{"compound": "Ag8Sn3", "space_group": "C2/m", "method": "SevenNet-0 (machine-learned potential)", "softest optical mode frequency at q = 0 (negative if unstable) [1/cm]": 29.20}
{"compound": "Fe2NiPd", "space_group": "P4/mmm, tetragonal", "method": "EAM (force field)", "softest optical mode frequency at q = 0 (negative if unstable) [1/cm]": 139.8}
{"compound": "Pb5CdSe3Te3", "space_group": "P3m1, trigonal", "method": "MACE-MPA-0 (machine-learned potential)", "softest optical mode frequency at q = 0 (negative if unstable) [1/cm]": 22.18}
{"compound": "CuCo2Sn2", "space_group": "Pmma, orthorhombic", "method": "PET-OMat-S (machine-learned potential)", "softest optical mode frequency at q = 0 (negative if unstable) [1/cm]": 87.89}
{"compound": "Lu2S2Te", "space_group": "P-3m1", "method": "PET-OMat-S (machine-learned potential)", "softest optical mode frequency at q = 0 (negative if unstable) [1/cm]": 65.59}
{"compound": "Y2Ni3RhB4C2", "space_group": "C222, orthorhombic", "method": "MACE-MPA-0 (machine-learned potential)", "softest optical mode frequency at q = 0 (negative if unstable) [1/cm]": 88.58}
{"compound": "CsZnBi", "space_group": "P4/nmm, tetragonal", "method": "PET-MAD-S 1.6 (machine-learned potential)", "softest optical mode frequency at q = 0 (negative if unstable) [1/cm]": 37.16}
{"compound": "BaBiSe2F", "space_group": "P4/nmm, tetragonal", "method": "DFT (PBEsol)", "softest optical mode frequency at q = 0 (negative if unstable) [1/cm]": -60.01}
{"compound": "ZnSc2Zr", "space_group": "P4/mmm, tetragonal", "method": "SevenNet-l3i5 (machine-learned potential)", "softest optical mode frequency at q = 0 (negative if unstable) [1/cm]": 89.54}
{"compound": "InAlS3", "space_group": "R3c", "system": "+2% biaxial strain in the (0001) plane", "method": "DFT (PBEsol)", "softest optical mode frequency at q = 0 (negative if unstable) [1/cm]": 84.03, "average electronic part of the relative permittivity": 8.471, "polarization-averaged long-wavelength refractive index": 2.910}
{"compound": "HfZr3VO10", "space_group": "R3m, rhombohedral", "method": "SevenNet-0 (machine-learned potential)", "softest optical mode frequency at q = 0 (negative if unstable) [1/cm]": 73.19}
{"compound": "Ag6Pd", "space_group": "R-3, rhombohedral", "method": "MACE-MPA-0 (machine-learned potential)", "softest optical mode frequency at q = 0 (negative if unstable) [1/cm]": 82.61}